Simulation summary

With DFT (PBEsol), we obtain for HfAuGa (F-43m) a formation energy per atom of -0.53 eV atom⁻¹.
Calculations on Cu2CoSiSe4 (Fmm2) with SevenNet-0 (machine-learned potential) yield a formation energy per atom of -0.23 eV atom⁻¹.
Calculations on PdNi2ZnCd2 (I4mm) with SevenNet-0 (machine-learned potential) yield a formation energy per atom of -0.17 eV atom⁻¹.
With MS1, we obtain for Al3NPSb (P3m1) a formation energy per atom of -0.32 eV atom⁻¹.
With DFT-LDA, we obtain for CaSrSb (I4/mmm) a formation energy per atom of -0.88 eV atom⁻¹.
With BEEF-vdW, we obtain for MgCd2HgSSe3 (Pm) a formation energy per atom of -0.66 eV atom⁻¹.
With DFT (PBEsol), we obtain for HfCoCuSi2 (I-4m2) a formation energy per atom of -0.62 eV atom⁻¹.
Calculations on LaAu4 (I4/mmm) with MS-B86bl yield a formation energy per atom of -0.61 eV atom⁻¹.
With r2SCAN meta-GGA, we obtain for Fr4ZnAs2 (R-3m) a formation energy per atom of -0.53 eV atom⁻¹.
Calculations on SrPdIrGe2 (I-4m2) with HSE06 hybrid DFT yield a formation energy per atom of -0.71 eV atom⁻¹.
Calculations on Ba5Bi2OSe (P4/mmm) with HSE06 hybrid DFT yield a formation energy per atom of -1.71 eV atom⁻¹.
Calculations on Ta2W2CN3 (Pm) with DFT (PBEsol) yield a formation energy per atom of -0.79 eV atom⁻¹.
With r2SCAN meta-GGA, we obtain for BaY2Ag3 (P4/mmm) a formation energy per atom of -0.28 eV atom⁻¹.
With SevenNet-0+D3(BJ) (machine-learned potential), we obtain for ZnAl2SnO6 (P-3m1) a formation energy per atom of -2.21 eV atom⁻¹.
Calculations on In2Ga2SbN5 (R3m) with PET-OMat-S (machine-learned potential) yield a formation energy per atom of 0.08 eV atom⁻¹.
With optB88-vdW, we obtain for pyrite-type SnN2 (remark: doubtful: it includes the strain energy of another functional's geometry) a formation energy per atom of 0.14 eV atom⁻¹.